Simulation summary

Compound	Symmetry	Method	Result
BaGaN	Cm	DFT-HSE06	calculated energy gap 0.0 eV
BaDy2CuO5	Pnma	DFT-r2SCAN	Cu–O nearest-neighbor distance 1.97 Å; Dy–O nearest-neighbor distance 2.27 Å; Ba–O nearest-neighbor distance 2.60 Å